Simulation summary

r2SCAN+D3(BJ) gives S₃Se₄TeW₄ (space group P3m1, No. 156) (pressurized to 1 GPa) a calculated band gap of 0.6 eV.